HSE06 gives a film with its surfaces parallel to the (0001) planes of TaRh3 (approx. thickness 11 Å, Co instead of the outermost Rh) a computed energy band gap of 0.0 eV.